Formula; Case; Method; Remark; 0 K thermochemical threshold energy [eV]
dissociative electron attachment to gas-phase SiFBr3 yielding Br⁻ and SiFBr2; -; CCSD(T)//ωB97X-D3(BJ); not checked against measurements; 0.66
the gas-phase dissociative ionization e⁻ + SiF3(dmae) → SiF2(dmae) + F⁺ + 2 e⁻; dmae: 2-dimethylaminoethoxo; r2SCAN-D4//ωB97X-D3(BJ); not checked against measurements; 24.19
gas-phase dissociative ionization e⁻ + ZnMe(CH2SiMe3) → ZnMe + CH2SiMe3⁺ (rearranged) + 2 e⁻; -; PBE0-D3(BJ)//ωB97X-D3(BJ); not checked against measurements; 9.47
gas-phase dissociative electron attachment e⁻ + AlCl3(NHMe2) → AlCl2(NHMe2)⁻ + Cl; -; B2GP-PLYP-D3(BJ)//ωB97X-D3(BJ); not checked against measurements; 4.15
dissociative (e,2e) reaction of gas-phase FeBr(CO) leading to neutral Fe(CO) and the Br⁺ ion; -; ωB97M-V//ωB97X-D3(BJ); "not checked against measurements; a ground state's spin is unsure"; 16.07
gas-phase dissociative ionization e⁻ + GeMeCl3 → GeMeCl2⁺ + Cl + 2 e⁻; -; r2SCAN-D4//ωB97X-D3(BJ); not checked against measurements; 11.69
gas-phase dissociative ionization e⁻ + Ga(CH2Ph)Cl2 → Ga(CH2Ph)Cl⁺ + Cl + 2 e⁻; -; r2SCAN-D4//ωB97X-D3(BJ); not checked against measurements; 11.07
gas-phase dissociative ionization e⁻ + SeMeBr → SeBr⁺ + CH3 + 2 e⁻; -; ωB97M-V//ωB97X-D3(BJ); not checked against measurements; 11.67
dissociative (e,2e) ionization of gas-phase C2H3F to CH2⁺ and neutral CHF; parent molecule: fluoroethylene; PBE0-D3(BJ)//ωB97X-D3(BJ); -; 17.51
dissociative electron attachment to gas-phase BH2F yielding BHF⁻ + H; -; r2SCAN-D4//ωB97X-D3(BJ); not checked against measurements; 4.11
gas-phase dissociative electron attachment e⁻ + SiBr(OMe) → Si(OMe) + Br⁻; -; ωB97M-V//ωB97X-D3(BJ); not checked against measurements; 0.74
the gas-phase dissociative ionization e⁻ + ReO2Me → ReO2 + CH3⁺ + 2 e⁻; -; CCSD(T)//ωB97X-D3(BJ); "not checked against measurements; some of this molecule's thresholds have a large triples correction"; 13.19
the gas-phase dissociative electron attachment e⁻ + GaCl(NMe2) → Ga(NMe2) + Cl⁻; -; B2GP-PLYP-D3(BJ)//ωB97X-D3(BJ); not checked against measurements; -1.05
the gas-phase dissociative ionization e⁻ + PH(CF3) → PH⁺ + CF3 + 2 e⁻; -; B2GP-PLYP-D3(BJ)//ωB97X-D3(BJ); not checked against measurements; 12.81
dissociative electron attachment to gas-phase AsI3 yielding I⁻ and AsI2; -; r2SCAN-D4//ωB97X-D3(BJ); not checked against measurements; -1.16
the gas-phase dissociative electron attachment e⁻ + InCl(OH)2 → In(OH)2 + Cl⁻; -; PBE0-D3(BJ)//ωB97X-D3(BJ); not checked against measurements; 0.17